Computed values

Ga2SbP in I-42d, temperature: 300, bands: hse06, carriers: electrons, doping: 19 by AMSET without the carriers' screening of phonons (r2SCAN's bands fitted to HSE06's, with spin-orbit coupling) → electron POP scattering rate at room temperature (undoped crystal) 5.6 per ps